{"formula": "the first transition state in the aqueous cleavage of the Ti-O bond of Ti(OH)3-OSi(OH)3 (a cluster model of a silicate of Ti) by HF with H3O⁺", "case": "3 further explicit waters, etchant at 1 mol/L, its parts already together, a path on which the metal first binds the new group; at this point: Ti-F forms and H transfer", "xc": "B3LYP-D4/C-PCM", "length of the Ti–O bond to the leaving group [Å]": 1.871, "imag. freq. (abs. value) [1/cm]": 118, "incipient Ti–F bond length [Å]": 2.175, "angle between the forming bond and the leaving-group bond [°]": 85}
{"formula": "the transition state in the aqueous cleavage of the Ti-O bond of TiF3-OTi(OH)3 (a cluster model of TiO2) by OH⁻", "case": "3 further explicit waters, etchant at 1 mol/L, hydrolysis; at this point: Ti-O breaks", "xc": "B3LYP-D4/C-PCM", "length of the Ti–O bond to the leaving group [Å]": 3.182, "imag. freq. (abs. value) [1/cm]": 73}
{"formula": "gaseous TiOCl2⁺", "case": "doublet, cation of: dichlorooxotitanium", "xc": "ωB97X-D3(BJ)", "distance between Ti and O [Å]": 1.546, "Ti–Cl distance (center to ligand) [Å]": 2.273, "angle subtended at Ti by two Cl atoms [°]": 71, "angle between the Ti–Cl and Ti–O bonds [°]": 112}
{"formula": "transition state in the aqueous cleavage of the Ti-O bond of Ti(OH)2F-OTi(OH)3 (a cluster model of TiO2) by OH⁻", "case": "3 further explicit waters, etchant at 1 mol/L, hydrolysis; at this point: Ti-O breaks", "xc": "B3LYP-D4/C-PCM", "length of the Ti–O bond to the leaving group [Å]": 2.916, "imag. freq. (abs. value) [1/cm]": 88}
{"formula": "gaseous Ti(OEt)4", "xc": "PBE0-D3(BJ)", "distance from the central Ti to the ligand O atom [Å]": 1.797, "IAO net atomic charge on the central titanium atom [e]": 1.49, "central-atom Ti charge from Bader charge analysis [e]": 2.32}
{"formula": "the first transition state in the aqueous cleavage of the Ti-O bond of TiF3-OTi(OH)3 (a cluster model of TiO2) by HF2⁻", "case": "3 further explicit waters, etchant at 1 mol/L, a path on which the metal first binds the new group; at this point: Ti-F forms and H transfer", "xc": "B3LYP-D4/C-PCM", "length of the Ti–O bond to the leaving group [Å]": 1.760, "imag. freq. (abs. value) [1/cm]": 66, "incipient Ti–F bond length [Å]": 3.206, "angle between the forming bond and the leaving-group bond [°]": 173}
{"formula": "transition state 1 in the aqueous-phase Ti–O scission of the TiO2 model cluster Ti(OH)3-OTi(OH)3 by HF", "case": "3 further explicit waters, etchant at 1 mol/L, a path on which the metal first binds the new group; at this point: Ti-F forms and H transfer", "xc": "B3LYP-D4/C-PCM", "length of the Ti–O bond to the leaving group [Å]": 1.819, "imag. freq. (abs. value) [1/cm]": 56, "incipient Ti–F bond length [Å]": 2.858, "angle between the forming bond and the leaving-group bond [°]": 76}
{"formula": "transition state in the aqueous cleavage of the Ti-O bond of Ti(OH)3-OSi(OH)3 (a cluster model of a silicate of Ti) by water", "case": "3 further explicit waters, in pure water, hydrolysis; at this point: Ti-O breaks", "xc": "B3LYP-D4/C-PCM", "length of the Ti–O bond to the leaving group [Å]": 2.786, "imag. freq. (abs. value) [1/cm]": 74}
{"formula": "gaseous Ti(OH)3⁻", "case": "singlet, anion of: trihydroxotitanium", "xc": "ωB97X-D3(BJ)", "Ti–O distance (center to ligand) [Å]": 1.890, "min ∠O-Ti-O [°]": 119, "largest O–Ti–O bond angle [°]": 120}
{"formula": "protonolysis reaction TiBr4 + CH3CH(CH3)OH → Ti(CH3CH(CH3)O)Br3 + HBr in the gas phase", "xc": "ωB97X-D3(BJ)", "interatomic distance R(Ti-O) of the newly created bond in the first product [Å]": 1.71, "Mayer's bond order for the new titanium-oxygen bond in the first-listed product": 1.23, "partial atomic charge (Hirshfeld) on Ti in product 1 [e]": 0.39, "H-Br bond length in the second product (bond formed by the reaction) [Å]": 1.42, "second-product Mayer bond order for the newly created H–Br bond": 0.99}
{"formula": "the first intermediate in the aqueous cleavage of the Ti-O bond of Ti(OH)3-OSi(OH)3 (a cluster model of a silicate of Ti) by HF", "case": "3 further explicit waters, etchant at 1 mol/L, a path on which the metal first binds the new group; at this point: with the bond whole and a new group other than water on the metal", "xc": "B3LYP-D4/C-PCM", "length of the Ti–O bond to the leaving group [Å]": 1.814, "titanium–fluorine distance in the new bond [Å]": 1.824, "angle between the newly bound group and the leaving group at the reaction center [°]": 123}
{"formula": "the transition state in the aqueous cleavage of the Ti-O bond of Ti(OH)3-OTi(OH)3 (a cluster model of TiO2) by OH⁻", "case": "3 further explicit waters, etchant at 1 mol/L, hydrolysis; at this point: Ti-O breaks", "xc": "B3LYP-D4/C-PCM", "length of the Ti–O bond to the leaving group [Å]": 2.800, "imag. freq. (abs. value) [1/cm]": 86}
{"formula": "protolytic elimination of HCl from TiCl4 + CH3OH to form Ti(CH3O)Cl3 in the gas phase", "xc": "ωB97X-D3(BJ)", "interatomic distance R(Ti-O) of the newly created bond in the first product [Å]": 1.71, "Mayer's bond order for the new titanium-oxygen bond in the first-listed product": 1.16, "partial atomic charge (Hirshfeld) on Ti in product 1 [e]": 0.48, "H-Cl bond length in the second product (bond formed by the reaction) [Å]": 1.28, "second-product Mayer bond order for the newly created H–Cl bond": 0.99}
{"formula": "1st intermediate of aq. Ti-O cleavage by HCl (Ti(OH)3-OTi(OH)3, cluster model for TiO2)", "case": "3 further explicit waters, etchant at 1 mol/L, its parts already together, a path on which the metal first binds the new group; at this point: with the bond whole and a new group other than water on the metal", "xc": "B3LYP-D4/C-PCM", "length of the Ti–O bond to the leaving group [Å]": 1.827, "titanium–chlorine distance in the new bond [Å]": 2.423, "angle between the newly bound group and the leaving group at the reaction center [°]": 159}
{"formula": "the first intermediate in the aqueous cleavage of the Ti-O bond of TiF3-OTi(OH)3 (a cluster model of TiO2) by H3PO4", "case": "3 further explicit waters, etchant at 1 mol/L, a path on which the metal first binds the new group; at this point: with the bond whole and a new group other than water on the metal", "xc": "B3LYP-D4/C-PCM", "length of the Ti–O bond to the leaving group [Å]": 1.755}
{"formula": "third intermediate in the aqueous cleavage of the Ti-O bond of Ti(OH)2F-OTi(OH)3 (a cluster model of TiO2) by H2O2 (keeping its O-O bond)", "case": "3 further explicit waters, etchant at 1 mol/L, a path on which the metal first binds the new group; at this point: with the bond whole and a new group other than water on the metal", "xc": "B3LYP-D4/C-PCM", "length of the Ti–O bond to the leaving group [Å]": 1.848}
{"formula": "gaseous Ti(OH)4", "case": "name: tetrahydroxotitanium", "xc": "ωB97X-D3(BJ)", "Ti–O distance (center to ligand) [Å]": 1.804, "min ∠O-Ti-O [°]": 109, "largest O–Ti–O bond angle [°]": 110}
{"formula": "gas-phase protolysis Ti(N(CH3)2)4 + CH3OH → Ti(N(CH3)2)3(CH3O) + HN(CH3)2", "xc": "ωB97X-D3(BJ)", "interatomic distance R(Ti-O) of the newly created bond in the first product [Å]": 1.82, "Mayer's bond order for the new titanium-oxygen bond in the first-listed product": 0.89, "partial atomic charge (Hirshfeld) on Ti in product 1 [e]": 0.53, "H-N bond length in the second product (bond formed by the reaction) [Å]": 1.01, "second-product Mayer bond order for the newly created H–N bond": 0.98}
{"formula": "gaseous TiOI⁻", "case": "triplet, anion of: iodooxotitanium", "xc": "ωB97X-D3(BJ)", "distance between Ti and O [Å]": 1.640, "distance between Ti and I [Å]": 2.742, "angle between the Ti–I and Ti–O bonds [°]": 127}
{"formula": "third transition state in the aqueous cleavage of the Ti-O bond of TiF3-OTi(OH)3 (a cluster model of TiO2) by F⁻", "case": "3 further explicit waters, etchant at 1 mol/L, a path on which the metal first binds the new group; at this point: Ti-O breaks", "xc": "B3LYP-D4/C-PCM", "length of the Ti–O bond to the leaving group [Å]": 3.218, "imag. freq. (abs. value) [1/cm]": 59}
{"formula": "Cu", "sg": "No. 225", "case": "Ti_Cu + O_i defect complex, periodic simulation cell of 108 sites", "xc": "DFT (r2SCAN)", "Ti–O distance in the lowest-energy configuration found [Å]": 1.82}
{"formula": "gaseous Ti(OtBu)", "case": "name: (tert-butoxo)titanium", "xc": "ωB97X-D3(BJ)", "remark": "a ground state's spin is unsure", "distance between Ti and O [Å]": 1.751}
{"formula": "TiF3-OTi(OH)3 (TiO2 cluster model) + HF + H3O⁺ at TS1 of aqueous Ti-O bond cleavage", "case": "3 further explicit waters, etchant at 1 mol/L, its parts already together, a path on which the metal first binds the new group; at this point: Ti-F forms and H transfer", "xc": "B3LYP-D4/C-PCM", "length of the Ti–O bond to the leaving group [Å]": 1.804, "imag. freq. (abs. value) [1/cm]": 81, "incipient Ti–F bond length [Å]": 2.794, "angle between the forming bond and the leaving-group bond [°]": 74}
{"formula": "the second transition state in the aqueous cleavage of the Ti-O bond of Ti(OH)2F-OTi(OH)3 (a cluster model of TiO2) by HF", "case": "3 further explicit waters, etchant at 1 mol/L, a path on which the metal first binds the new group; at this point: H transfer", "xc": "B3LYP-D4/C-PCM", "length of the Ti–O bond to the leaving group [Å]": 2.027, "imag. freq. (abs. value) [1/cm]": 731}